First-principles data

| crystal | space group | system | functional | remark | result |
|---|---|---|---|---|---|
| TiCuPt | P63/mmc | on the lattice of TiIrPt | r²SCAN+rVV10 | - | mean density of states in a window of roughly ±0.2 eV centred on EF 0.750 states/eV per atom |
| rock-salt InTe | - | - | TM | - | mean density of states in a window of roughly ±0.2 eV centred on EF 0.471 states/eV per atom; mean carrier speed at the Fermi energy 9.736 10⁵ m/s |
| Ba2CuZnGe2 | P-6m2 | on the lattice of Ba2CuZnSn2 | rSCAN | - | mean density of states in a window of roughly ±0.2 eV centred on EF 0.645 states/eV per atom |
| SnGe5 | P3m1 | - | hybrid DFT (HSE06) | - | mean density of states in a window of roughly ±0.2 eV centred on EF 0.016 states/eV per atom |
| L12 TaRh3 | - | +1.2% uniaxial strain along [001] | DFT (LDA) | - | mean density of states in a window of roughly ±0.2 eV centred on EF 0.516 states/eV per atom; mean carrier speed at the Fermi energy 5.462 10⁵ m/s; strain energy 2.208 meV per atom; uniaxial stress (+ tensile, − compressive) 4.264 GPa |
| InGa3AsSb3 | R3m | - | DFT (LDA) | - | mean density of states in a window of roughly ±0.2 eV centred on EF 0.068 states/eV per atom |
| MgIr3 | Imm2 | - | SCAN | - | mean density of states in a window of roughly ±0.2 eV centred on EF 0.406 states/eV per atom; mean carrier speed at the Fermi energy 6.031 10⁵ m/s |
| Ag4CaSb2 | R-3m | - | DFT (r2SCAN) | - | mean density of states in a window of roughly ±0.2 eV centred on EF 0.139 states/eV per atom |
| In5PBi2Sb2 | R3m | on the lattice of Ga5PBi2Sb2 | DFT (LDA) | - | mean density of states in a window of roughly ±0.2 eV centred on EF 0.062 states/eV per atom |
| Mg5Pd | P-62m | - | SCAN+rVV10 | - | mean density of states in a window of roughly ±0.2 eV centred on EF 0.364 states/eV per atom |
| MgY2Cu | P4mm | on the lattice of MgY2Ag | WC | - | mean density of states in a window of roughly ±0.2 eV centred on EF 1.300 states/eV per atom; mean carrier speed at the Fermi energy 2.673 10⁵ m/s; largest on-site spin moment 0.000 Bohr magnetons |
| ScZrCu6 | P4/mmm | - | vdW-DF3-opt1 | - | mean density of states in a window of roughly ±0.2 eV centred on EF 0.885 states/eV per atom |
| LaZn2AlGe | Imm2 | - | hybrid DFT (HSE06) | - | mean density of states in a window of roughly ±0.2 eV centred on EF 0.240 states/eV per atom |
| ordered Ni4Sn0.5Ge0.5 | C2/m | on the lattice of Pd8SnGe | DFT (r2SCAN) | - | mean density of states in a window of roughly ±0.2 eV centred on EF 1.035 states/eV per atom; degree of spin polarisation around EF -58.11 %; largest on-site spin moment 0.687 Bohr magnetons |
| Ti4CN3 | Cmmm | - | DFT (LDA) | - | mean density of states in a window of roughly ±0.2 eV centred on EF 0.368 states/eV per atom |
| CdSn3 | I4/mmm | on the lattice of InSn3 | DFT (r2SCAN) | doubtful | mean density of states in a window of roughly ±0.2 eV centred on EF 0.499 states/eV per atom; mean carrier speed at the Fermi energy 10.35 10⁵ m/s |
| BaLa2Cu | P4mm | on the lattice of BaLa2Ag | AM05 | - | mean density of states in a window of roughly ±0.2 eV centred on EF 1.320 states/eV per atom; mean carrier speed at the Fermi energy 2.714 10⁵ m/s |
| Mo4WRu3 | I4/mmm | - | SCAN | - | mean density of states in a window of roughly ±0.2 eV centred on EF 1.286 states/eV per atom |
| Nb3Sb | Pm-3n | +2.4% biaxial strain in the (110) plane | DFT (r2SCAN) | - | mean density of states in a window of roughly ±0.2 eV centred on EF 0.537 states/eV per atom; strain energy 18.79 meV per atom; direction-averaged in-plane stress σip (positive for tension) 6.598 GPa |
| CrHfWN3 | P3m1 | - | DFT (PBEsol) | - | mean density of states in a window of roughly ±0.2 eV centred on EF 0.433 states/eV per atom; VRH shear modulus G 186.1 GPa; aggregate Young's modulus Y (VRH) 468.9 GPa; elastic modulus C11 605.0 GPa; elastic modulus C12 173.2 GPa; elastic modulus C13 168.5 GPa |
| Hf3ZrB2S2 | P3m1 | - | HISS | - | mean density of states in a window of roughly ±0.2 eV centred on EF 0.290 states/eV per atom |
| TiSTe | P-3m1 | - | r²SCAN+rVV10+SOC | - | mean density of states in a window of roughly ±0.2 eV centred on EF 0.467 states/eV per atom |
| Y3Ir2Cu | P4/mmm | - | hybrid DFT (HSE06) | doubtful | mean density of states in a window of roughly ±0.2 eV centred on EF 0.357 states/eV per atom |
| Hf4Fe | I4/m | at 6 GPa | LDA+SOC | - | mean density of states in a window of roughly ±0.2 eV centred on EF 1.087 states/eV per atom; largest on-site spin moment 0.022 Bohr magnetons |
| Ir2Ni | P-3m1 | +2% uniaxial strain along [11-20] | DFT (r2SCAN) | - | mean density of states in a window of roughly ±0.2 eV centred on EF 1.094 states/eV per atom; mean carrier speed at the Fermi energy 4.435 10⁵ m/s; degree of spin polarisation around EF -21.89 %; largest on-site spin moment 0.550 Bohr magnetons; strain energy 7.481 meV per atom; uniaxial stress (+ tensile, − compressive) 8.739 GPa |
| VNiSb | F-43m | at 2.5 GPa | PBEsol+SOC | - | mean density of states in a window of roughly ±0.2 eV centred on EF 1.016 states/eV per atom; largest on-site spin moment 1.738 Bohr magnetons; largest single-atom μ_orb (magnitude) 0.028 Bohr magnetons |
| NbPt2 | Immm | +3% uniaxial strain along [010], other dimensions held | rMS-RPBEl | - | mean density of states in a window of roughly ±0.2 eV centred on EF 0.524 states/eV per atom; mean carrier speed at the Fermi energy 6.380 10⁵ m/s; strain energy 16.34 meV per atom; uniaxial stress (+ tensile, − compressive) 11.05 GPa |
| Na2IrNi | R3m | - | r²SCAN+D3(BJ) | - | mean density of states in a window of roughly ±0.2 eV centred on EF 0.645 states/eV per atom; mean carrier speed at the Fermi energy 2.067 10⁵ m/s; degree of spin polarisation around EF -68.63 %; largest on-site spin moment 0.768 Bohr magnetons |
| MoNb2CN2 | I4/mmm | - | WC | - | mean density of states in a window of roughly ±0.2 eV centred on EF 0.557 states/eV per atom |
| Hf3ZnAl3Si2 | P-62m | - | TPSS | - | mean density of states in a window of roughly ±0.2 eV centred on EF 0.517 states/eV per atom |
| Ba2AgCu | P4/mmm | - | DFT (LDA) | - | mean density of states in a window of roughly ±0.2 eV centred on EF 0.925 states/eV per atom |
| TiMo2CN2 | I4mm | - | TM | - | mean density of states in a window of roughly ±0.2 eV centred on EF 0.371 states/eV per atom |